Computed values

* Ba3FeSb2O6 (P-3m1): SCAN density of states N(E) averaged over approximately EF ± 0.4 eV 0.438 states/eV per atom, DOS spin polarization near EF -56.00 %, highest spin moment of any atom 3.818 Bohr magnetons
* Li2UO3 (C2/m, monoclinic): DFT-r2SCAN (remark: doubtful) density of states N(E) averaged over approximately EF ± 0.4 eV 0.298 states/eV per atom, DOS spin polarization near EF 99.99 %